Computed values

crystal  space group  system  method  remark  result
amorphous oxide with a metal composition of In:Ga:Zn = 1:3:6  -  Ga atom (bonded to 3 O and 1 H; to 4 O without the defect; 1.70 Å from the defect) at an O vacancy holding two H (charge +2; as one H on metal and a hydroxyl; the missing O was bonded to 2 Ga and 1 Zn; nearest metals Ga at 1.8 Å, Ga at 1.9 Å, Zn at 2.6 Å, Zn at 3.2 Å and Ga at 3.4 Å)  HSE06 on r2SCAN geometries  such values missed their lab check; a learned potential made the glass  gallium-71 quadrupolar coupling C_Q 20.0 MHz
hydroxylated w-ZnO(101̄0) (3.0 terminal OH, 3.0 bridging OH and 3.0 H₂O per nm²)  -  reaction O-H* + ZrCp(NMe2)3 → O-Zr(C5H5)(NMe2)2* + HNMe2 (first ligand exchange), A = 1.34 nm² per surface cell  r2SCAN+rVV10  the saddle covers only a later part of the step; the saddle may be that of another motion  TS distance between the H and N atoms that become bonded 1.02 Å; TS distance between the Zr and O atoms that become bonded 3.47 Å; transition-state interatomic distance of the O–H bond broken in the reaction 2.02 Å; transition-state interatomic distance of the Zr–N bond broken in the reaction 2.36 Å; lower bound on the imaginary vibrational wavenumber of the transition state 44 cm-1
adsorbed AlH(CH₃)Cl splitting into adsorbed AlHCl and CH₃ on the η2-CuAl(001) slab (Al/Cu-terminated, axes b < c < a)  -  -  rev-vdW-DF2  -  Al-C separation at the saddle point for the dissociating bond 3.28 Å; magnitude of the imaginary vibrational wavenumber at the saddle point, slab kept rigid 36 cm-1; total net Bader charge of the adsorbed species in the TS geometry -1.36 e; zero-point energy correction to the forward activation energy -0.02 eV
gaseous Si(NCO)4  -  name: tetrakis(isocyanato)silane  CCSD(T)//ωB97X-D3(BJ)  not checked against measurements  VIE 11.45 eV; adiabatic IP 11.00 eV
ZrSiO₄  #141  F-H pair (F_O–Hᵢ), charge -1, spin 1/2, about C1 symmetry, nucleus: O with 1 Si at 1.61 Å and 2 Zr at 2.20 to 2.23 Å, 2.23 Å from the atom with the most spin  r2SCAN on HSE06 geometries  in a test radical the isotropic part was over 25% off the all-electron value  ¹⁷O hyperfine coupling (A_xx + A_yy + A_zz)/3 -0.08 MHz; electron–nuclear dipolar coupling constant T for ¹⁷O (A∥ = A_iso + 2T) -1.20 MHz
adsorbed Fe cluster of size n = 2 on Rh(111)  -  lowest-lying isomer found, unreacted with the support  r2SCAN+rVV10  this method missed its lab check; the slab's magnetism may be an artefact  cluster binding energy per atom vs. separated adatoms on the surface (positive = bound) 0.07 eV; E_(N−1) + E_1 − E_N (adsorbed clusters and isolated adatom) 0.13 eV; energy per atom relative to the bulk metal 0.54 eV; cluster binding energy per atom with respect to atoms in vacuum (> 0 if bound) 4.34 eV
Si  -  Pt-Te pair (Pt_Si–Te_Si), charge +1, spin 1/2, about Cs symmetry, nucleus: Si with 1 Pt at 2.32 Å and 3 Si at 2.33 to 2.41 Å, 2.32 Å from the atom with the most spin, mean of 2 alike  DD-PBE0 on HSE06 geometries  -  Voronoi atomic spin population ρ 0.062 electrons
N_O with added H near the a-Al₂O₃/a-InGaZnO₄ interface  -  2.5 Å from interface 1 on the amorphous InGaZnO₄ side  DFT (r2SCAN)  one site in one model; one charge is only metastable; the glass itself may hold the carrier; the passivant doesn't stay bonded at the defect; includes a wider rearrangement of the stack; an unsure charge correction; the same calculation in HSE06 missed its lab check  thermodynamic transition level ε(+5/+4) relative to the valence band maximum of amorphous InGaZnO₄ 1.91 eV
antimonselite (Sb₂Se₃)  -  Mo at an interstitial site (Moᵢ), chemical potentials referenced to the elemental phases  hybrid DFT (HSE06)  a lower state may be missing; a hybrid suits this metal reservoir poorly; not checked against measurements  E_form (E_F at midgap) 0.60 eV; stable charge state q at midgap E_F 3 e; formation energy (charge +5, Fermi level at VBM) -1.99 eV; formation energy (charge +3, Fermi level at VBM) -1.56 eV; formation energy (charge -2, Fermi level at VBM) 3.75 eV; formation energy (charge -3, Fermi level at VBM) 5.01 eV
zinc-blende Ge₀.₅Si₀.₅  #216  Fe on the Si site (Fe_Si), ordered structure, charge state -2, 4 unpaired electrons, free-carrier scattering neglected, defect concentration 1 × 10²⁰ cm⁻³  r2SCAN + T-matrix and Boltzmann transport  this method missed its lab check on dopants that give free carriers; leaves out scattering by the defect's spin or reorientation; the real, disordered material conducts heat much less well  average phonon-defect scattering rate at 0.5 THz due to force-constant changes only 0.028 ns⁻¹; average phonon-defect scattering rate at 1 THz due to force-constant changes only 0.49 ns⁻¹; average phonon-defect scattering rate at 1.5 THz due to force-constant changes only 3.3 ns⁻¹; average phonon-defect scattering rate at 2 THz due to force-constant changes only 24 ns⁻¹; average phonon-defect scattering rate at 3 THz due to force-constant changes only 110 ns⁻¹; average phonon-defect scattering rate at 4 THz due to force-constant changes only 68 ns⁻¹
OH-terminated amorphous Al₂O₃ (7.2 OH nm⁻²)  -  C atom (bonded to O and 3 C; one of 4 alike) of intact adsorbed Hf(OtBu)4, coverage = 0.45/nm2  PBEsol ΔSCF on r2SCAN+rVV10 geometries  its lab check passed, but had no case like this; one small patch, and a learned potential made the glass; the surface is metastable, as it has a lower form; partly dissociated, with a bond stretched by over 18%; a bond of the surface opens  BE(C 1s) relative to E_vac of the surface prior to adsorption (single-line experimental calibration) 291.44 eV
gaseous W(OH)  -  name: hydroxotungsten  binary-encounter-Bethe (BEB) theory on G0W0 levels//ωB97X-D3(BJ)  not checked against measurements; a ground state's spin is unsure  electron-impact TICS at 8 eV 0.321 Å²; electron-impact TICS at 10 eV 1.42 Å²; electron-impact TICS at 12 eV 2.52 Å²; electron-impact TICS at 15 eV 3.96 Å²; electron-impact TICS at 20 eV 5.84 Å²; electron-impact TICS at 30 eV 7.90 Å²